Simulation summary

r²SCAN run on AcRb2S4Y (P2/m, No. 10) finished: lowest optical phonon at the zone centre (negative if imaginary) = 58.04 cm⁻¹, mean electronic relative permittivity = 4.229, long-wavelength refractive index (mean over directions) = 2.057
LDA run on AlIr2Mn (Fm-3m, No. 225), in the unit cell of MnCo2Al finished: density of states within about 0.2 eV of the Fermi level = 0.555 states/eV per atom, mean Fermi velocity = 2.668 10⁵ m/s, spin polarisation near the Fermi level = 80.20 %, largest spin moment on one atom = 2.921 μB
HSE06 run on AuGaMn (P63/mmc, No. 194) (remark: doubtful) finished: formation energy = -0.31 eV/atom
LDA run on GeHfO7SiSn (P1, No. 1), -3.6% [001] uniaxial strain, lateral dimensions fixed finished: calculated band gap = 2.93 eV
AM05 run on PdSi3Sr (I4mm, No. 107) finished: formation energy = -0.62 eV/atom
r²SCAN run on ditantalum boride (Ta2B) (R3m, No. 160) finished: formation energy = -0.32 eV/atom
r2SCAN+D3(BJ) run on S2Se4Zr3 (P-3m1, No. 164) finished: volume = 24.6 Å³/atom
rev-vdW-DF2 run on Ba6Cu2AuBi3 (Immm) finished: volume = 36.9 Å³/atom